Computed values

transition-state theory on r2SCAN+rVV10 gives the reaction Mo(CO)6 → Mo(CO)5* + CO at a full inhibitor layer of trichloro(propyl)silane (bound by Si(nPr)Cl3 + H* → SiC3H7Cl2* + HCl; 2.7 per nm²) on amorphous Al2O3 with 7.2 OH per nm² (1.11 nm² cell, gas at 10 Pa) (remark: not checked against measurements; a higher saddle may lie on the way; one patch of a glass that a learned potential made; the slab has a lower form; with estimated vibrations) an Arrhenius activation energy at 250 °C, relative to the adsorbed state of 3.56 eV, a log10 of the prefactor of the reaction from the adsorbed state in s⁻¹ at 250 °C of 12.3, a log10(k/s⁻¹) from the adsorbed state at 250 °C of -22.0, a log10 of the backward rate constant (s⁻¹) at 250 °C of 9.1 and a base-10 logarithm of the reactive sticking coefficient, 250 °C of -32.6.

harmonic transition-state theory on RPBE//rev-vdW-DF2 gives the reaction Ru(C2H5)Cp(CO)2* → Ru(C2H5)Cp(CO)* + CO* on Ru(0001) precovered with 3.1 C2H5 per nm² (1.59 nm² cell) (remark: the barrier may be too high, as the path starts above the reactants' lowest state; may be too fast, as any rise to the separated fragments isn't counted) a log10 of the reactive sticking coefficient at 300 °C, neglecting site blocking by the layer of -12.0.

harmonic transition-state theory on RPBE//rev-vdW-DF2 predicts that the surface reaction RhH(PF<sub>3</sub>)_ads → RhH_ads + PF<sub>3</sub>_ads at the Al/Rh-terminated (110) surface of RhAl (remark: the barrier may be too low, as DFT didn't follow the whole path; an earlier saddle may be higher) has a log10 of the rate constant of the forward reaction in s⁻¹ at 200 °C of 2.4, a log10 of the rate constant of the forward reaction in s⁻¹ at 300 °C of 4.2, a log10 of the rate constant of the forward reaction in s⁻¹ at 400 °C of 5.4 and a common logarithm of the rate constant of the back reaction in s⁻¹ per site, at 300 °C and unit coverages of 6.4.

DFT (r2SCAN) gives cobalt disilicide (space group Fm-3m) (fluorite-type structure, in compression along [110], other stresses relaxed) an ε<sub>trans</sub> along [001] at ε<sub>axial</sub> = −0.8% of 0.5 %, an ε<sub>trans</sub> along [001] at ε<sub>axial</sub> = −2% of 1.2 % and an ε<sub>trans</sub> along [001] at ε<sub>axial</sub> = −4% of 2.6 %.

DD-PBE0 on r2SCAN+rVV10 geometries predicts that perovskite SrHfO<sub>3</sub>:Mg,Ta (1 Mg_Hf + 2 Ta_Hf per 8 f.u.) (lowest arrangement found, stress-free, space group P-1) (remark: not checked against measurements) has a calculated electronic band gap of 5.57 eV.

rev-vdW-DF2 predicts that Al-terminated Al<sub>3</sub>Ti(110) with O at the transition state for inward diffusion (1.4 O atoms/nm², between its most stable site on the surface and that up to 2.15 Å deep) has a maximum relaxation distance of any host atom of 0.50 angstrom and a host-lattice distortion energy E<sub>dist</sub> of 0.63 eV.

LAK with a full core hole on r2SCAN geometries predicts that an O atom (neighbours In at 2.05 Å (which has 4 O), In at 2.25 Å (6 O), In at 2.27 Å (6 O), Zn at 2.28 Å (4 O); 1.96 Å from the defect) at an O vacancy (charge +2; the missing O was bonded to 1 In and 3 Zn; nearest metals Zn at 1.9 Å, Zn at 2.1 Å, In at 2.2 Å, Zn at 2.5 Å and Zn at 3.6 Å) in amorphous In-Ga-Zn oxide (In:Ga:Zn = 1:1:4) (remark: such values missed their lab check; a learned potential made the glass) has a shift in the O K-edge absorption threshold with respect to the same atom without the defect of -0.97 eV and a shift of the intensity-weighted mean energy of the O K-edge absorption vs. the same atom with the defect absent of -0.83 eV.

hybrid DFT (HSE06) predicts that a manganese atom occupying a gallium lattice site in beta-gallia (space group C2/m) (on the Ga site with 6 O neighbours at a mean 2.00 Å, net spin 4 μB at charge 0 and 5 μB at charge -1) (remark: the host also self-traps holes; from an extrapolated curve; such barriers missed their lab check, and real ones can be far lower) has a classical barrier for hole capture at charge state -1 (configuration-coordinate diagram) of 0.76 eV.

PBE0-D3(BJ)//ωB97X-D3(BJ) gives the gas-phase dissociative electron attachment e⁻ + ZnEt(NiPr2) → ZnEt + NiPr2⁻ (remark: not checked against measurements) a thermochemical threshold E<sub>th</sub>(0 K) of 2.26 eV.

PBE0-D3(BJ)//ωB97X-D3(BJ) predicts that an intermediate of the gas-phase ligand exchange WH2Cp2 + AlCl3 → WH2CpCl + AlCpCl2 (singlet, with both the old and the new bonds) (remark: not checked against measurements) has a relative enthalpy ΔH at 298 K (isolated reactants taken as zero) of 9.3 kJ/mol.

r2SCAN-D4//ωB97X-D3(BJ) gives the ionizing collision of an electron with a free SO<sub>2</sub>Cl molecule producing SO<sub>2</sub> + Cl⁺ + 2e (remark: not checked against measurements) a thermochemical threshold E<sub>th</sub>(0 K) of 13.91 eV.

LAK on r2SCAN geometries predicts that an O atom (bonded to 3 Ga; 2.67 Å from the defect) at an O vacancy holding one H (charge -1; as H on metal; the missing O was bonded to 2 Ga and 2 Zn; nearest metals Ga at 1.1 Å, Ga at 1.7 Å, Zn at 2.5 Å, Ga at 3.2 Å and Zn at 3.4 Å) in amorphous oxide of Ga and Zn in the atomic ratio 2:1 (remark: such values missed their lab check; a learned potential made the glass; metals trap two of the electrons, and in HSE06 such forms are almost never as stable as charge +1; includes a lasting rearrangement of the glass) has a ¹⁷O quadrupole coupling C_Q (eQV_zz/h) of 5.86 MHz.

r2SCAN+rVV10 predicts that the band of the Si-B stretch of BH2 bonded to Ge and Si (mixed with the skeletal bend at Ge bonded to B and two Si; motion of the slab's own bonds; one mode per cell) at the reacting site after the step BH3(g) → BH2* + H* (at the two atoms of one dimer (bare Si and bare Ge)) on otherwise hydrogen-saturated 2×1 silicon (001) surface (2.4 nm² cell) (remark: the product may have lower forms) has a harm. freq. of 487 cm-1 and a harmonic frequency with H replaced by D of 463 cm-1.

HSE06 on r2SCAN geometries gives an O atom (bonded to 1 Ga and 2 Zn; to 2 Ga and 2 Zn without the defect; 3.06 Å from the defect) at an O vacancy (charge +2; the missing O was bonded to 1 Ga and 3 Zn; nearest metals Zn at 2.1 Å, Zn at 2.6 Å, Zn at 2.7 Å, Ga at 2.9 Å and In at 3.5 Å) in non-crystalline InGaZnO<sub>4</sub> (remark: such values missed their lab check; a learned potential made the glass) a ¹⁷O quadrupole coupling C_Q (eQV_zz/h) of 4.72 MHz.

transition-state theory on rev-vdW-DF2//r2SCAN+rVV10 predicts that the reaction C4H7O2* + H* → nPrCOOH at a full inhibitor layer of butanoic acid (bound by nPrCOOH + OH* → C4H7O2* + H2O; 5.0 per nm²) on amorphous HfO<sub>2</sub> with 6.7 OH/nm² (1.19 nm² cell) (remark: r2SCAN+rVV10 missed its lab check on layers' densities and losses; one patch of a glass that a learned potential made) has an Arrhenius E<sub>a</sub>,fwd at 250 °C of 1.33 eV, a log10 k<sub>fwd</sub> (k<sub>fwd</sub> in s⁻¹) at 250 °C of 0.6, a log10 of the backward rate constant (s⁻¹) at 250 °C of 12.6, an Arrhenius activation energy for desorption of the gaseous product at 250 °C of 0.88 eV and a log10[k<sub>des</sub>(product) (s⁻¹)] at 250 °C of 10.0.

DFT (r2SCAN) predicts that an In atom (bonded to 5 O; 2.97 Å from the defect) at interstitial H (charge -1; as H on metal; nearest metals In at 1.7 Å, Ga at 2.9 Å, In at 3.0 Å, In at 3.4 Å and In at 3.4 Å) in amorphous In-Ga-Zn oxide (In:Ga:Zn = 3:1:2) (remark: such values missed their lab check, which had only other elements; a learned potential made the glass; usually not the lowest form at this charge) has a ¹¹⁵In NQCC (C_Q) of -211 MHz and a quadrupolar asymmetry of 0.48.